At the ωB97X-D3(BJ) level, the product complex of the gas-phase silylation Pt(CH2CHCH2)2 + Si2H6 → Pt(CH2CHCH2)(SiH3) + SiH3CH2CHCH2 (singlet) shows a ΔS with respect to the free reactants at 298 K and 1 bar of -154.6 J/(mol K), a C···Si separation in the shorter of the additional bonds joining the reactants of 2.84 Å, a Mayer bond order of the shorter additional C-Si bond between the two reactants of 0.15, a length of the longer additional bond between the reactants (C-Si) of 3.07 Å, a C–Si Mayer bond order (longer extra bond linking the reactants) of 0.16 and a net Hirshfeld charge on the first reactant moiety of 0.14 e.
According to ωB97X-D3(BJ), the reactant complex of the gas-phase abstraction Pt(MeCp)(CH3)3 + CH3 → Pt(cyclo[C(CH2)CHCHCHCH])(CH3)3 + CH4 (doublet) has a ΔS with respect to the free reactants at 298 K and 1 bar of -107.8 J/(mol K), a net Hirshfeld charge on the first reactant moiety of -0.01 e and a net unpaired spin population on the atoms from the first reactant of 0.03.
According to ωB97X-D3(BJ), an intermediate in the gas-phase ligand metathesis NbI₅ + AlCl₃ → NbClI₄ + AlCl₂I (in the singlet state, with the new bonds and those yet to be cleaved) has a ΔS with respect to the free reactants at 298 K and 1 bar of -173.9 J/(mol K) and a net Hirshfeld charge on the first reactant moiety of 0.23 e.
According to ωB97X-D3(BJ), the product complex of the vapor-phase ligand redistribution MoO₂F₂ + Zn(C₂H₅)₂ → MoO₂(C₂H₅)F + Zn(C₂H₅)F (multiplicity: singlet) has a ΔS with respect to the free reactants at 298 K and 1 bar of -172.4 J/(mol K), an oxygen–zinc interatomic distance for the additional bond joining the reactants of 2.05 Å, a Mayer bond index of the additional O–Zn bond joining the two reactants of 0.36 and a net Hirshfeld charge on the first reactant moiety of -0.32 e.
According to ωB97X-D3(BJ), the reactant complex of the gas-phase reaction MoO2Br2 + Si(CH3)(OSiH3)3 → MoO2(CH3)Br + SiBr(OSiH3)3 (singlet; second reactant: a molecular model of a methyl; surface modeled: a low-k organosilicate) has a ΔS with respect to the free reactants at 298 K and 1 bar of -189.5 J/(mol K), a molybdenum–oxygen interatomic distance for the additional bond joining the reactants of 2.40 Å, a Mayer bond index of the additional Mo–O bond joining the two reactants of 0.18 and a net Hirshfeld charge on the first reactant moiety of 0.01 e.
At the ωB97X-D3(BJ) level, the reactant complex (RC) of the protolysis Ga(CH₃)₃(g) + N₂H₄(g) → Ga(NH₂NH)(CH₃)₂(g) + CH₄(g) (multiplicity: singlet) shows a ΔS with respect to the free reactants at 298 K and 1 bar of -152.3 J/(mol K) and a net Hirshfeld charge on the first reactant moiety of -0.26 e.
According to ωB97X-D3(BJ), the product complex of the vapor-phase ligand redistribution TaF₅ + AlCl₃ → TaClF₄ + AlCl₂F (multiplicity: singlet) has a ΔS with respect to the free reactants at 298 K and 1 bar of -170.4 J/(mol K), a fluorine–aluminum interatomic distance for the additional bond joining the reactants of 1.80 Å, a Mayer bond index of the additional F–Al bond joining the two reactants of 0.64 and a net Hirshfeld charge on the first reactant moiety of -0.02 e.
According to ωB97X-D3(BJ), an intermediate in the gas-phase ligand metathesis AlF₃ + AlCl₃ → AlClF₂ + AlCl₂F (in the singlet state, with the new bonds and those yet to be cleaved) has a ΔS with respect to the free reactants at 298 K and 1 bar of -157.2 J/(mol K) and a net Hirshfeld charge on the first reactant moiety of -0.09 e.